Computed values

Task: estimate the DFT (PBEsol) result for Ca3PBr3 (No. 221) (-0.5% uniaxial strain parallel to [001]).
Answer: energy relative to the unstrained structure 0.240 meV/atom and axial stress under uniaxial loading (tensile positive) -0.476 GPa

Q: What does DFT (r2SCAN) give for TlK2Cl3 (No. 71) (+1.5% (100) biaxial strain)?
A: The energy relative to the unstrained structure is 1.458 meV/atom and the mean in-plane stress σ_∥ (positive = tensile) is 0.480 GPa.

Q: What does DFT-LDA give for Al2GaN3 (No. 164) (shear strain of +2.4% between the [0001] and [1-100] directions)?
A: The energy relative to the unstrained structure is 2.888 meV/atom and the tangential stress is 4.519 GPa.

Task: estimate the PET-OMat-S (machine-learned potential) result for rhombohedral KNbO3 (R3m) (+1% biaxial strain in the (10-10) plane).
Answer: energy relative to the unstrained structure 0.255 meV/atom and mean in-plane stress σ_∥ (positive = tensile) 0.801 GPa